Simulation summary

When Au4Ag [Immm] is calculated with r2SCAN+D3(BJ), the density of states within about 0.2 eV of the Fermi energy is 0.246 states/eV per atom.

We ran PBE on the Ga_Al defect in VCr2AlO6 [R3] (1 out of 4) (remark: not the ground state) and found that its lattice parameter along the a axis is 5.001 Å, its lattice parameter c is 13.59 Å, its average distance from the dopant site to its 6 nearest neighbors is 2.016 Å and its volume change per atom is 0.867 %.

We ran PBE+D3(BJ) on the neutral V_Se defect (next to 3 Ta) in TaMoS2Se2 [P3m1] (calculated in a cell of 24 atoms) and found that its mean radial displacement of the defect's first coordination shell (positive outward) is 0.149 Å and its max. displacement of host atoms is 0.331 Å.

We ran LDA on the I_Se defect (site 1 of 3) in Hf2ZrSe6 [P-3m1] (1 out of 24) (remark: doubtful: it includes the strain energy of another functional's geometry) and found that its substitutional energy is 0.0 eV.

We ran r²SCAN on YCu(110) [Pm-3m] (14.5 Å thick layer) and found that its density of states within about 0.2 eV of the Fermi energy is 0.731 states/eV per atom.

When the neutral H_i defect in Ni3Si [Pm-3m] (calculated in a cell of 32 atoms) is calculated with PBE, the density of states within about 0.4 eV of the Fermi energy is 0.484 states/eV per atom.

When the O_N defect in Na3N [P6/mmm] (1 out of 8) is calculated with PBE+D3 (remark: doubtful: the cell isn't fully relaxed), the substitutional energy is -4.0 eV.

When Ba4Zr2HfTiO12 [I4mm] is calculated with r²SCAN, the lattice parameter along the a axis is 8.284 Å and the lattice parameter c is 8.298 Å.

When ScTaO4 [I41/a] is calculated with r²SCAN, the formation energy is -3.4 eV atom⁻¹.

When Pb2ZrTiO6 [I4mm] is calculated with HSE06, the calculated Eg is 3.6 eV.

We ran LDA on Sc2InAlN4(010) [C2/m] (4.8 Å thick layer) (remark: doubtful: it includes the strain energy of another functional's geometry) and found that its γ_surf is 2.8 J/m^2.

We ran r2SCAN+rVV10 on W6C5(110) [C2/m] (8.7 Å thick layer) and found that its work function Φ is 4.4 eV.